First-principles data

monoclinic TbNd2Tl3Te6 in C2/m, #12; r2SCAN+rVV10; minimum terbium–tellurium bond distance d_min 3.10 Å; minimum neodymium–tellurium bond distance d_min 3.17 Å; minimum thallium–tellurium bond distance d_min 3.42 Å